AgBiP2S6 (No. 2), F substitutional on S (FS), on the 2i (0.18, 0.82, 0.08) site by r²SCAN+rVV10 with HSE06 band edges => (1+/1-) defect level above the top of the valence band 1.49 eV, (1+/1-) defect level below the bottom of the conduction band 0.42 eV
C4H7N8NaO3 (No. 2), (10-1) surface plane, 2 N termination above Na by r²SCAN+rVV10 => mean in-plane tensile surface stress 0.4 N/m
diamond-cubic carbon, vacancy-assisted diffusion of substitutional N on C sites, charge state 0, unpaired electrons: 1 by HSE06 => E_mig for 3D diffusion 5.75 eV, energy of the highest saddle point for an impurity jump 4.88 eV
CdTe3Zn2 (No. 9) by r²SCAN+rVV10 => nearest-neighbour bond length d(Zn–Te) 2.63 Å, nearest-neighbour bond length d(Cd–Te) 2.80 Å
BaGe2P2 (No. 105), (001) surface plane, half a plane of Ba termination above 2 Ge by r2SCAN => work function φ 3.93 eV
Ba2O3Sr (No. 71), Sr self-interstitial (Sr_i) by r²SCAN with HSE06 band edges (remark: further charges may be stable) => (2+/1+) defect level above the top of the valence band 3.53 eV, (2+/1+) defect level below the bottom of the conduction band 0.02 eV, (1+/0) defect level above the top of the valence band 3.54 eV, (1+/0) defect level below the bottom of the conduction band 0.00 eV
gallium selenide (No. 12), Br substitutional on Se (BrSe), on the 4i (0.04, 0, 0.33) site by HSE06 => (1+/1-) defect level above the top of the valence band 1.72 eV, (1+/1-) defect level below the bottom of the conduction band 0.43 eV
Co4Mn3Si (No. 139), (101) surface plane, half a plane of Mn termination above Co, Mn, Co and Si by r2SCAN => perpendicular relaxation of the outermost manganese atoms away from the slab's central plane 0.06 Å
As2BaCu4 (No. 166), (0001) surface plane, Cu termination above Cu and As by r2SCAN => work function φ 4.02 eV
rock-salt indium monoselenide, (100) surface plane, InSe termination above InSe by r2SCAN => mean in-plane tensile surface stress 1.7 N/m
calcium metagermanate (No. 88), H at an interstitial site (H_i) by r²SCAN with HSE06 band edges => (1+/1-) defect level above the top of the valence band 4.24 eV, (1+/1-) defect level below the bottom of the conduction band 0.34 eV
GeO5Sc2 (No. 15), neutral Ge vacancy defect (VGe), Wyckoff site 8f, x = 0.17, y = 0.39, z = 0.54, Ge-rich chemical potential by r2SCAN => change in total magnetic moment 0.0 Bohr magnetons
Bi4Ti3O12 (Pc), F on O's site, site 2a at 0.57 0.46 0.67, in the growth that favours it most by r²SCAN with HSE06 band edges (remark: further charges may be stable) => ΔE_f(q = +1) with the Fermi energy at the VBM -2.18 eV
BiO4Sc (No. 65), H at an interstitial site (H_i) by DD-RSH-CAM => (1+/0) defect level above the top of the valence band 2.65 eV, (1+/0) defect level below the bottom of the conduction band 0.01 eV
FePt4 (No. 87), (110) surface plane, half a plane of Fe termination above Pt by r2SCAN => work function φ 4.80 eV
In2SSe2 (No. 109), antisite S on the In sublattice (SIn), Δμ at the growth limit of lowest defect ΔH_f by r²SCAN+rVV10 with HSE06 band edges (remark: From another starting structure this defect rearranged the whole cell, so a lower form exists, its energies are upper limits, and its levels may be wrong) => formation energy with the Fermi level at midgap 1.62 eV